DFT results

compound	system	method	remark	core-level Ru 3d5/2 binding energy (from the Fermi level, calibrated to one measured line) [eV]	core-level Ru 3d5/2 binding-energy shift (relative to the substrate's own line) [eV]
pristine Ru(0001)	surface Ru atom (bonded to 9 Ru, and to 2 C of the adsorbate; 0.1 Å above the adsorbate-free surface's top heavy atom) beside intact adsorbed RuCpEt(CO)2, coverage 0.99 per nm²	RPBE ΔSCF on r2SCAN+rVV10 geometries	its lab check passed, but had no case like this; at best metastable, as a reacted form is lower	279.67	-0.33